Computed values

When a ruthenium atom occupying an aluminum lattice site (RuAl) in ordered In₀.₇₅Al₀.₂₅As in P4̄3m, no. 215 (atomically ordered alloy, each species in equilibrium with its pure elemental phase) is calculated with rev-vdW-DF2 with HSE06 band edges (remark: not checked against measurements), the formation energy ΔEf with the Fermi level at the center of the bandgap is 2.38 eV and the thermodynamically stable charge state at EF = E_VBM + Eg/2 is 1 e.
We ran r2SCAN on the 12 O atoms (those within 4 Å of the defect) at an O vacancy (charge +2; the missing O was bonded to 2 In and 1 Zn; nearest metals Zn at 2.0 Å, In at 2.5 Å, In at 2.6 Å, Zn at 2.8 Å and Zn at 3.0 Å) in amorphous phase of InGaZnO₄ (270 K/ps quench) (remark: not checked against measurements; a learned potential made the glass; includes a lasting rearrangement of the glass; without the cell's charged background, about 0.2 eV higher per unit of positive charge) and found that its mean initial-state O 1s core-level shift (CLS) in binding energy vs. the same atoms without the defect is 0.06 eV.
We ran r2SCAN+rVV10 on OH adsorbed on amorphous HfO2 with 6.7 F per nm² (coverage 0.84 per nm², intact) (remark: not checked against measurements; one small patch, and a learned potential made the glass; the surface is metastable, as it has a lower form; a bond of the surface opens) and found that its E_slab+ads − E_slab − E_ads,free is -1.82 eV.
We ran rev-vdW-DF2 on CH3NCH2 adsorbed on Al-terminated θ-CuAl2(001) (remark: this method missed its lab check on binding energies) and found that its harmonic free energy of adsorption at 10 Pa and 200 °C is -1.01 eV, its harmonic free energy of adsorption at 10 Pa and 300 °C is -0.73 eV and its harmonic free energy of adsorption at 10 Pa and 400 °C is -0.46 eV.